First-principles data

HSE06 on r²SCAN geometries run on InAs (space group F4̄3m), vacant As site at the coherent twin boundary lying on the (111) plane, rotation-type twin, total supercell charge +1 (remark: not checked against measurements; the reference site may not be converged) finished: segregation energy (on the site nearest the fault plane, negative if bound, from the side of the polar fault on which the guest's energy is lower) = -0.031 eV
rev-vdW-DF2 run on Cu_5 adsorbed on Cl-covered α-cristobalite SiO₂(101) (4.9 Cl/nm²), putative global minimum, unreacted with the surface (remark: the same calculation in r2SCAN+rVV10 missed its lab check; rests on an intact structure that is metastable against reacting with the surface) finished: energy to detach one atom as an isolated adatom = 1.92 eV
r2SCAN run on substitutional fluorine impurity (F_O) in amorphous InGaZnO₄ prepared by melt quenching at 3 K/ps, charge -1, as a fluoride ion, with two electrons trapped near it, with F bonded to Zn at 2.10 Å, In at 2.13 Å, In at 2.53 Å (remark: a learned potential made the glass) finished: highest harmonic wavenumber of the defect's atoms, with the host held = 379 cm-1, Bader charge of that F = -0.80 e
PBE0-D3(BJ) on r²SCAN+rVV10 geometries run on organosilicate glass (SiCOH) with CH3/Si = 2/3 (Si₂₇C₁₈O₄₅H₅₄ model), reaction Si-CH3 + H2S → Si-SH + CH4 of one molecule with one Si-CH3 bond, for one representative 1.84 Å Si–C bond, attacked Si coordinated by 3 O and 1 C, leaving C by 3 H and 1 Si, at 111°, 111° and 111° to the breaking bond (remark: the glass is a bond-switching model) finished: computed gap of the cell at Γ (before the molecule comes) = 7.88 eV, computed gap of the cell at Γ (with the molecule beside it, before it reacts) = 6.64 eV, computed gap of the cell at Γ (at the transition state) = 6.02 eV, computed gap of the cell at Γ (in the product) = 6.97 eV
ωB97X-D3(BJ) run on gas-phase protolysis Co(tmeda)Cl2 + CH3OH → Co(tmeda)(CH3O)Cl + HCl, tmeda: tetramethylethylenediamine finished: reaction entropy at 298 K and 1 bar = -9.5 J/(mol K), zero-point contribution to the reaction enthalpy = -13.3 kJ/mol
r2SCAN run on amorphous In-Zn oxide (In:Zn = 1:2), O atom (bonded to 1 In and 3 Zn; 3.25 Å from the defect) at an O vacancy holding two H (charge +2; as one H on metal and a hydroxyl; the missing O was bonded to 2 In and 2 Zn; nearest metals Zn at 2.0 Å, In at 2.1 Å, In at 2.6 Å, Zn at 3.0 Å and Zn at 3.0 Å) (remark: such values missed their lab check; a learned potential made the glass; the sign means little, as η is near 1) finished: quadrupole coupling C_Q of ¹⁷O = 2.19 MHz, field-gradient asymmetry η = 0.99
r²SCAN+rVV10 run on Ru(0001), with a quarter layer of O in hcp hollows (2×2), C atom (bonded to 4 C) of intact adsorbed tBuCOOH, coverage 0.99 per nm² finished: shortest bond length C-C = 1.51 Å, longest bond length C-C = 1.54 Å, height above the adsorbate-free surface's top heavy atom = 3.2 Å
DD-r²SCAN run on wurtzite GaN, As_N defect, spin magnetic moments of 1 and 0 μB in charge states +1 and 0, respectively finished: transition level above valence band (+1/0) = 0.60 eV, transition level below conduction band (+1/0) = 3.09 eV; vs observed: GaN (P63mc): defect level above the valence band = 0.6 eV (for As, donor-like state, approximate value)